DFT results

crystal  symmetry  functional  volume-specific absorption cross-section σ_abs/V of a small sphere in H₂O (400–700 nm) [μm²/μm³]  volume-specific absorption cross-section σ_abs/V of a small sphere in H₂O (700–1350 nm) [μm²/μm³]
Fe5Pt  Cmmm  r²SCAN  16  4.9
AuCZr2  Cmcm  r²SCAN  15  6.6
CaLa4Y3Te8  R-3m  r2SCAN+rVV10  18  24
Ag3O4Sr  Pm-3n  r²SCAN  18  25